Computed values

- pristine monoclinic HfO2(-111), surface O atom (bonded to 2 Hf, and to Si of the adsorbate; 0.1 Å above the adsorbate-free surface's top heavy atom) beside reacted SiF4 (split into F3Si (on Hf and O) and F (on Hf)), adsorption density 0.76 nm⁻²: HSE06 ΔSCF on r2SCAN+rVV10 geometries (remark: its lab check passed, but had no case like this; other products may be lower) core-level O 1s binding energy (from the vacuum level of the adsorbate-free surface, calibrated to one measured line) 537.36 eV, core-level O 1s binding-energy shift (relative to the substrate's own line) 1.87 eV
- α-cristobalite SiO2(101) surface with 4.9 single silanol groups per nm², surface O atom (bonded to H and Si, and to Sc of the adsorbate; 0.2 Å above the adsorbate-free surface's top heavy atom) beside intact adsorbed ScCp3, adsorption density 0.61 nm⁻²: r2SCAN ΔSCF on r2SCAN+rVV10 geometries (remark: its lab check passed, but had no case like this; partly dissociated, with a bond stretched by over 18%) core-level O 1s binding energy (from the vacuum level of the adsorbate-free surface, calibrated to one measured line) 538.93 eV, core-level O 1s binding-energy shift (relative to the substrate's own line) 0.95 eV, initial-state part of the O 1s shift (relative to the substrate's own line) 0.91 eV, final-state (screening) part of the O 1s shift (relative to the substrate's own line) 0.04 eV